Computed values

C at the coincidence interface of Al(111) with Al2-terminated α-Al2O3(0001), one solute atom per 0.83 nm², matched at 3:1 surface cells, rotated by 30°, Al2O3 strained by 2.8% and 2.8% | r2SCAN (remark: not checked against measurements; an idealized interface, with no sites tried inside the Al2O3; the interface's composition is only metastable; a lower, rearranged form isn't counted) | segregation energy from an interstitial site in bulk Al (negative if bound) (most stable site): -0.68 eV
O at the Σ3 (111)[1-10] symmetric tilt grain boundary in fcc Al, one solute atom per 0.83 nm² | PBEsol (remark: the same calculation in r2SCAN missed its lab check) | segregation energy from an interstitial site in bulk Al (negative if bound) (most stable site): -0.01 eV